Simulation summary

Crystal  Space group  Case  Functional  Remark  Result
Ge(100)-(2×1), with one OH and one H on each dimer, and every OH on the same side of the row  -  etch step (*Ge)2(*GeH)Ge(OH) + HBr(g) → (*Ge)2GeBr(OH) + *GeH2 (HBr breaking the Ge-Ge dimer bond), at the Ge that starts bonded to O at 1.80, Ge at 2.44, Ge at 2.45 and Ge at 2.51 Å, whose 2.51 Å bond breaks, 1.28 nm² cell  HSE06-D3(BJ)//r2SCAN+rVV10  not checked against measurements  reaction energy ΔE_r (product relative to isolated reactants) -0.86 eV
a-InGaZnO (In:Ga:Zn = 2:3:1)  -  Zn atom (bonded to 4 O at 1.89 to 2.34 Å), pristine structure from quench run 3  DFT-r2SCAN  such values missed their lab check; a learned potential made the glass  ⁶⁷Zn NMR quadrupolar coupling parameter C_Q 29.2 MHz; electric field gradient asymmetry parameter 0.46
Ga dangling bond with three N back-bonds plus an added F atom near the interface between Si3N4 and the polar faces of GaN  -  0.6 Å deep in GaN, interface 1, Ga-face (0001) GaN/Si3N4  DFT-r2SCAN  one site in one model; the site was built around H, so may be tight; a lower structure may be missing; not checked against measurements  F binding energy at fixed charge state q = 0 (free-atom reference, positive = bound) 5.80 eV; E_b vs. free F atom (E_F = E_V of GaN, positive when bound) 3.92 eV; BE w.r.t. free F atom (positive = bound, midgap E_F in GaN) 5.10 eV; binding energy with respect to free atomic fluorine for a Fermi level at the GaN conduction-band edge (positive means favourable) 5.80 eV
the reaction Ni(CH2CHCH2)(Cp)* → Ni(cyclo[CCHCHCHCH])(CH2CHCH2)* + H* on Al/Ni-terminated NiAl(110) precovered with 2.1 CH3CH(CH2)CH3 per nm²  -  0.94 nm² cell  harmonic transition-state theory on rev-vdW-DF2  this method missed its lab check on clean surfaces' barriers; may be too fast, as any rise to the separated fragments isn't counted  log₁₀ of the forward rate constant k_f (s⁻¹) at 200 °C 3.5; log₁₀ of the forward rate constant k_f (s⁻¹) at 300 °C 5.1; log₁₀ of the forward rate constant k_f (s⁻¹) at 400 °C 6.2; base-10 logarithm of the reaction probability per incident gas molecule at 300 °C, if not blocked by the layer -6.2
single Nb atom adsorbed at a close-packed step of Pt(100)  -  -  DFT-PBEsol  the adatom is metastable, as it's lower once it enters or rearranges the surface  E_step − E_terrace (adatom at the lower step edge) -0.428 eV
titanium nitride TiN  #225  decohesion at a (100) layer of ruthenium atoms substituting for titanium, 1 Ru per 4 primitive 2D cells (2.79 nm⁻²), neutral cell, cleavage plane between layers 2.12 Å apart, both faces expose Ti and N  DFT-r2SCAN  -  normal traction T_n at rigid opening δ = 0.25 Å 28.7 GPa; normal traction T_n at rigid opening δ = 0.37 Å 30.7 GPa; normal traction T_n at rigid opening δ = 0.45 Å 30.1 GPa; normal traction T_n at rigid opening δ = 0.65 Å 24.7 GPa; normal traction T_n at rigid opening δ = 0.9 Å 16.5 GPa; normal traction T_n at rigid opening δ = 1.4 Å 7.15 GPa
C  #227  substitutional Co (CoC), net magnetization 0 μB (q = +1), 1 μB (q = 0)  DFT-HSE06  such energies were too low in their lab check  vertical transition energy for radiative electron capture, initial charge state +1 3.17 eV; Franck-Condon photoionization energy for electron release from charge 0 3.69 eV; vertical emission energy for radiative hole capture at charge state 0 1.60 eV; vertical optical transition energy for hole ionization at q = +1 2.13 eV
vitreous ZrSiO4  -  reaction Si-O + H2 → Si-H + H-O of one molecule with one Si-O bond, single typical site: bond length 1.64 Å, Si under attack with 4 O neighbors, departing O with 2 Si neighbors and a bond angle of 120°  transition-state theory on r2SCAN+rVV10  not checked against measurements; a learned potential made the glass; other bonds change too; the search is unsure in glasses with a metal; the highest of 2 saddles; no tunnelling or back reaction  lg k at 400 °C (rate constant k in s⁻¹, reactant molecule already beside the bond) -6.5; log10 per-bond rate (s⁻¹, equilibrated with 1 bar of gas, 400 °C) -12.2; lg k at 900 °C (rate constant k in s⁻¹, reactant molecule already beside the bond) 0.9; log10 per-bond rate (s⁻¹, equilibrated with 1 bar of gas, 900 °C) -4.2